formula & symmetry & functional & ΔH$_{mix}$ relative to Cd$_2$Hg$_3$Se$_2$Te$_3$ (R3m) and Cd$_2$Hg$_3$Se$_2$S$_3$ (R3m) [meV atom⁻¹] \\
\hline
Cd$_4$Hg$_6$Se$_4$TeS$_5$ & Pm, No. 6 & DFT (r2SCAN) & 18.27 \\